DFT results

| formula | space group | case | method | minimum vertical separation between the two lowest conduction bands near the CBM (HSE06, up to 5 eV) [eV] |
|---|---|---|---|---|
| Ga3AlTa2Sb2O16 | P2 | carriers: electrons | HSE06 hybrid DFT | 0.41 |
| Si2O3Cl2 | I213 | - | HSE06 hybrid DFT | 1.96 |